{"compound": "monoclinic HfO2", "space_group": "P21/c", "system": "Se on O's site, on the O site with 4 Hf neighbours at a mean 2.20 Å, net spin 0 μB at charge +6 and 1 μB at charge +5, in a metastable form at charge +6", "method": "HSE", "remark": "it has rearranged away from the named sites; one charge is never the lowest (negative U); an unsure charge correction; other motions may carry the capture; the carrier changes its orbital on the way; one vibration describes it poorly; such barriers missed their lab check, and real ones can be far lower", "Marcus barrier height for electron trapping at the defect with charge +6 [eV]": 0.70}